{"formula": "tetragonal CaZrPt₂", "sg": "P4/mmm, #123", "xc": "DFT-r2SCAN", "volume per atom [Å³ per atom]": 20.3}